## bare m-ZrO2(-111) surface, O atom (bonded to C, and to Zr of the surface) of intact adsorbed acetone, adsorbed at a surface density of 0.75 × 10¹⁴ per cm²
r²SCAN ΔSCF on r²SCAN+rVV10 geometries results
remark: not checked against measurements; a bond of the surface opens
core-level O 1s binding-energy shift (relative to O bonded to C in gaseous acetone): -2.11 eV
initial-state part of the O 1s shift (relative to O bonded to C in gaseous acetone): -0.01 eV
final-state (screening) part of the O 1s shift (relative to O bonded to C in gaseous acetone): -2.10 eV